Calculated properties

r2SCAN+rVV10 gives the reaction O-H* + Si(NMe2)4 → O-Si(NMe2)3* + HNMe2 (first ligand exchange) on α-cristobalite SiO2(101) with 4.9 single silanols per nm² (1.63 nm² cell) a change in the cell's outward dipole (after the step, with any gaseous product gone, from the surface before the step) of 0.74 e Å.
r2SCAN+rVV10 predicts that the etch step (*Si)2(*SiF)SiF → the surface without it + SiF2(g) (SiF2 leaving, with its neighbour's F; doped with As; As in place of a subsurface Si, two bonds from the site) on fluorine-passivated Si(100)-2×1 surface with one fluorine atom on each dimer atom (1.18 nm² surface cell) (remark: for the first to leave a perfect terrace; for very heavy doping, and the dopant's effect is uncertain by about 0.1 eV) has a change in the cell's outward dipole (after the step, with any gaseous product gone, from the surface before the step) of 0.11 e Å.